First-principles data

- AlSiCN (space group P3m1, no. 156), uniaxially strained by -2.4% along [11-20]: PBEsol on HSE06 bands + spin-orbit coupling (remark: doubtful) mean transverse hole mobility μ_h (⊥ loading axis, T = 300 K) 55.11 cm²/(V s)
- 3R-MoSe2 (space group R3m, no. 160), uniaxially strained by +0.75% along [11-20]: PBEsol on HSE06 bands + spin-orbit coupling (remark: doubtful) mean transverse hole mobility μ_h (⊥ loading axis, T = 300 K) 168.6 cm²/(V s)
- GaBP2 (space group R3m, no. 160), uniaxially strained by +3% along [1-100]: PBEsol on HSE06 bands + spin-orbit coupling (remark: doubtful) mean transverse hole mobility μ_h (⊥ loading axis, T = 300 K) 837.2 cm²/(V s)
- AlBP2 (space group P-4m2, no. 115), uniaxially strained by -0.5% along [110]: PBEsol on HSE06 bands + spin-orbit coupling (remark: doubtful) mean transverse hole mobility μ_h (⊥ loading axis, T = 300 K) 503.5 cm²/(V s)